YAu3 [Pmmn], Zn substituting for Au (site 1 of 2), 1 in 24 / PET-MAD-S 1.6 (machine-learned potential) / substitution energy: 0.30 eV
HfTe [P-6m2], (11-20) slab, t_film = 9.2 Å / HSEsol / calculated band gap: 0.00 eV